an O vacancy near the interface of SiO2 on Si0.5Ge0.5(001) strained to Si, 4.5 Å into the amorphous SiO2 from interface 2, at a site bonded to 2 Si by TASK (remark: one site in one model; one charge is only metastable; the same calculation in HSE06 missed its lab check) => +1/0 trap level above the Si0.5Ge0.5 valence band edge -3.16 eV
Si vacancy close to the interface of a Si0.5Ge0.5 epilayer pseudomorphically strained to Si(001), d = 0.7 Å into Si from interface 1, site coordinated by 1 Ge and 3 Si atoms by r2SCAN (remark: one site in one model; one charge is only metastable; the defect moves or rebonds away from this site; the same calculation in HSE06 missed its lab check) => -1/-2 trap level above the Si0.5Ge0.5 valence band edge 0.32 eV
a Si dangling bond (backed by two Si and one Ge) near the interface of HfO2/SiO2 on Si0.5Ge0.5(001) strained to Si, 0.6 Å into the Si0.5Ge0.5 from interface 4, the lower (001) face of Si0.5Ge0.5 against SiO2 by HSE06 (remark: one site in one model; one charge is only metastable; this method failed its lab check on Si and SiC) => +1/0 trap level above the Si0.5Ge0.5 valence band edge -0.37 eV